An N vacancy with added O (charge 0; spin moment 1 μB; 1.4 Å into the GaN from the interface at the Ga face (0001) of GaN; nearest its centre are O at 0.0 Å, Ga at 2.0 Å and Ga at 2.0 Å) in a stack of SiO2/GaN stack with interfaces on the polar GaN faces was studied in PBEsol on HSE06 geometries (remark: atoms' shifts narrowly missed their lab check; one small model of the interface), where its initial-state Ga 2p binding-energy shift caused by the defect (one atom 3.6 Å from the defect's centre) equals 0.10 eV.
An N vacancy (charge +3; 1.0 Å into the Al0.25Ga0.75N from the interface at the Ga face (0001) of GaN; nearest its centre are Ga at 2.4 Å, Ga at 2.4 Å and Ga at 2.4 Å) in a stack of commensurately strained Al0.25Ga0.75N on (0001) GaN was studied in PBEsol on HSE06 geometries (remark: atoms' shifts narrowly missed their lab check; one small model of the interface; the alloy is an ordered stand-in), where its initial-state Ga 2p binding-energy shift caused by the defect (mean over 3 atoms 2.4 Å from the defect's centre) equals 1.92 eV, its initial-state Ga 2p binding-energy shift caused by the defect (one atom 2.5 Å from the defect's centre) equals 1.76 eV, its initial-state N 1s binding-energy shift caused by the defect (mean over 3 atoms 3.2 Å from the defect's centre, the 3rd highest in value of 3 sorts there) equals 1.14 eV, its initial-state N 1s binding-energy shift caused by the defect (mean over 6 atoms 3.2 Å from the defect's centre, the 2nd highest in value of 3 sorts there) equals 1.26 eV, its initial-state N 1s binding-energy shift caused by the defect (mean over 3 atoms 3.2 Å from the defect's centre, the highest in value of 3 sorts there) equals 1.33 eV and its initial-state Al 2p binding-energy shift caused by the defect (one atom 3.2 Å from the defect's centre) equals 1.18 eV.